Q: What does r²SCAN give for silver(I) hexafluoroantimonate in Ia$\bar{3}$?
A: The r²SCAN bandgap excluding SOC is 2.26 eV.

Task: estimate the r²SCAN result for Hg$_{3}$Cs$_{4}$Cl$_{10}$ in I4/mmm.
Answer: r²SCAN bandgap excluding SOC 0.42 eV